* cluster of 4 rhodium atoms on the (101) face of α-cristobalite SiO$_{2}$ bearing 4.9 NH$_{2}$ groups per square nanometer, energetically best mounded or standing shape: r2SCAN+rVV10 (remark: may include a change of the surface itself; the surface is metastable, as it has a lower form) shortest Rh-Rh internuclear distance in the cluster 2.39 Å, d$_{min}$ to surface H 2.12 Å, Bader net charge on the supported cluster (positive = electron-deficient) -0.13 e, total Hirshfeld spin moment of the cluster 0.0 Bohr magnetons, adhesion energy relative to the free cluster frozen in its supported geometry (positive = bound) 2.75 eV